the monoclinic Ca₂YNbO₆ (10-1) surface [No. 14] was studied in r2SCAN, where its surface energy σ equals 1.17 J m⁻².

Within r2SCAN, the monoclinic Mn₂Pd₅Au₅ (311) surface [No. 12] is found to have a surface energy σ of 1.25 J m⁻².

Within r2SCAN, the orthorhombic Sr₂Au₃As (131) surface [No. 69] is found to have a surface energy σ of 0.76 J m⁻².

Within r2SCAN+rVV10, the (112) surface of CaZn2Ge2 [I4/mmm] is found to have a surface energy σ of 0.80 J m⁻².

Within r2SCAN, the tetragonal Ta₃W₄ (001) surface [No. 139] is found to have a surface energy σ of 3.48 J m⁻².

the tetragonal PdInSn₂ (101) surface [No. 123] was studied in r2SCAN+rVV10 (remark: perhaps lowered by a distortion), where its surface energy σ equals 0.13 J m⁻².

the B2 RuGa (210) surface [No. 221] was studied in r2SCAN, where its surface energy σ equals 2.19 J m⁻².

the monoclinic Mg₅Ru (001) surface [No. 12] was studied in r2SCAN, where its surface energy σ equals 0.81 J m⁻².

Within r2SCAN, the orthorhombic CaCoSi₂ (110) surface [No. 63] (without spin polarization) is found to have a surface energy σ of 1.17 J m⁻².

Within r2SCAN, the (110) surface of CuZn2AlS4 [I-4] (remark: may be polar) is found to have a surface energy σ of 0.71 J m⁻².

Within r2SCAN, the hexagonal TiCu₅ (0001) surface [No. 189] is found to have a surface energy σ of 1.61 J m⁻².

Within r2SCAN, the (10-11) surface of Mg2IrCu3 [R-3m] is found to have a surface energy σ of 1.52 J m⁻².

the tetragonal Th₂Rh₂Cd (310) surface [No. 127] was studied in r2SCAN+rVV10, where its surface energy σ equals 1.54 J m⁻².

Within r2SCAN, the monoclinic CsLiCrO₄ (10-2) surface [No. 14] (without spin polarization) is found to have a surface energy σ of 0.34 J m⁻².

Within r2SCAN, the cubic Cu(NH₃)Cl (312) surface [No. 199] is found to have a surface energy σ of 0.14 J m⁻².

the hexagonal In₃Sn₁₀Bi₃ (11-21) surface [No. 189] was studied in r2SCAN+rVV10 (remark: perhaps lowered by a distortion), where its surface energy σ equals 0.43 J m⁻².